a 3-atom Fe cluster on monolayer WSe2 (lowest flat-lying form) was studied in r2SCAN+rVV10 (remark: the flat form isn't level), where its d_min(Fe-Fe) in the cluster equals 2.23 Å, its shortest interatomic distance to Se in the surface equals 2.31 Å, its net Bader charge of the cluster equals 0.72 e, its cluster net spin magnetic moment from Hirshfeld analysis equals 8.4 Bohr magnetons and its E_adh, frozen free-cluster reference (positive = bound) equals 1.81 eV.
polar orthorhombic (Pca21) Hf0.5Zr0.5O2 with Al on 6.25% of the cation sites, Sc on 6.25% of the cation sites and compensating vacancies on 3.12% of the O sites (stress-free, one quasi-random Hf14Zr14Al2Sc2O62 cell, uniform polarization reversal through the tetragonal structure) was studied in PBEsol (remark: the same calculation in r2SCAN+rVV10 missed its lab check; a more distorted form of the stress-free polar phase is lower; probably an upper bound; real films switch at far lower fields), where its intrinsic Ec from the steepest slope of the path (forward) equals 14.0 MV/cm and its intrinsic coercive field for backward switching, from the steepest slope of the energy path equals 9.7 MV/cm.
Within RPBE//rev-vdW-DF2, the reaction Ru(chd)(CO)3(g) → Ru(s) + C6H6(g) + 3 CO(g) + H2(g) (chd: 1,3-cyclohexadiene) (remark: this method missed its lab check, putting depositions too far uphill) is found to have a ΔE_elec of reaction of 2.16 eV, a Gibbs reaction energy at 200 °C, all gases at 1 bar each of -0.88 eV, a Gibbs reaction energy at 300 °C, all gases at 1 bar each of -1.43 eV and a Gibbs reaction energy at 400 °C, all gases at 1 bar each of -1.98 eV.
A Nb-for-Ga substitution in monoclinic Ga2O3 (Ga_oct site, charge state +2, n_def = 1 × 10²⁰ cm⁻³, scattering by free carriers not included) was studied in r2SCAN + T-matrix and Boltzmann transport (remark: this method missed its lab check on dopants that give free carriers; the longest shear waves are probably too slow), where its average mass-only phonon-defect scattering rate at 1 THz equals 0.0092 ns⁻¹.
Within HSE06, a Cr interstitial in anosovite-type N5Ta3 (atoms exchanged with reservoirs of the pure elements) (remark: a lower state may be missing; an unsure finite-size correction; a hybrid suits this metal reservoir poorly; not checked against measurements) is found to have a ΔEf(q = +6) with the Fermi energy at the VBM of -4.96 eV.
The 9 non-hydroxyl O atoms (those within 4 Å of the defect) at interstitial H (charge -1; as a hydroxyl; nearest metals Ga at 2.3 Å, In at 2.5 Å, In at 2.7 Å, In at 2.7 Å and In at 2.9 Å) in amorphous oxide of In and Ga in the atomic ratio 1:1 was studied in r2SCAN (remark: not checked against measurements; a learned potential made the glass; metals trap two of the electrons, and in HSE06 such forms are almost never as stable as charge +1; without the cell's charged background, about 0.2 eV higher per unit of positive charge), where its site-averaged initial-state O 1s CLBE shift relative to the same sites without the defect equals -0.07 eV.
Within ωB97M-V//r2SCAN+rVV10, the reaction O-[C3H9Si]* + Si2Cl6 → O-Si(SiCl3)Cl2* + [C3H9Si]Cl at a full inhibitor layer of (dimethylamino)trimethylsilane (bound by SiMe3(NMe2) + H* → SiC3H9* + C2H7N; 0.7 per nm²) on SiOCH, modeled as methylated amorphous SiO2 with 2.8 Si-CH3 and 1.4 OH per nm² (A = 1.45 nm² per cell) (remark: not checked against measurements; one patch of a glass that a learned potential made; the slab may have a lower form) is found to have an E(adsorbed products) − E(separated reactants) of -0.74 eV and a reaction energy from the separated reactants to the separated products of -0.38 eV.
Within r2SCAN+rVV10, a cluster of 2 iridium atoms on the tungsten (110) surface with half a monolayer of oxygen ordered (2×1) in threefold hollow sites (putative global minimum, including any reaction with the surface) (remark: this method missed its lab check; it reacts with the surface, and a lower structure may well be missing) is found to have a binding energy per atom relative to isolated adatoms (positive = bound) of 0.02 eV, a formation energy per atom relative to the bulk metal of 1.34 eV and a binding energy per atom relative to free atoms (positive = bound) of 6.23 eV.
Within r2SCAN, a B-for-Ga substitution in GaInO4Zn (space group R3m, No. 160) (ordered approximant, charge state q = +2, with B off-centering) is found to have a distance r(B–O) to the 5th nearest O (counting atoms neighbouring B or its site before relaxation) of 2.37 Å and a B–O bond-stretching force constant (5th closest O atom among the neighbours of B and of its original site) of 2.1 eV/Å².
Within RPBE, Ru segregant at the O-terminated Mo(110)/SiO2(0001) coincidence interface (SiO2 as α-quartz) (interfacial solute density of one atom per 1.19 nm², 17:6 surface cells in coincidence at 4.7°, SiO2 side strained by -0.9% and -4.3%) (remark: not checked against measurements; an idealized interface, with no sites tried inside the SiO2; the partner has distorted) is found to have a segregation energy at the most stable site, relative to a substitutional site in bulk Mo (negative = favorable segregation) of -0.58 eV.
Ca-doped tetragonal (P42/nmc) HfO2 with Ca on 3.12% of cation sites and compensating vacancies on 1.56% of O sites (polar-phase (111) in-plane lattice, ε∥ = -2%, this phase in its lowest-energy epitaxial orientation, single quasirandom Hf31CaO63 supercell) was studied in HSE06 on r2SCAN+rVV10 geometries (remark: not checked against measurements; the tetragonal cell is distorted, and is tetragonal only on average), where its highest occupied electronic level measured from that of the polar Pca2_1 film, with energies lined up at the anions equals -0.14 eV and its ΔE_CBM vs polar Pca21 film (anion alignment) equals 0.35 eV.
Within scalar-relativistic r2SCAN, the Na–Ag pair (neutral atoms, isolated) (lowest electronic state found, interaction energy divided by the bare nuclear Coulomb repulsion) (remark: not checked against measurements) is found to have a φ(r = 0.5 Å) of 0.0679, a φ(r = 0.6 Å) of 0.0460, a φ(r = 0.7 Å) of 0.0321, a φ(r = 0.8 Å) of 0.0230, a φ(r = 0.9 Å) of 0.0167 and a φ(r = 1 Å) of 0.0121.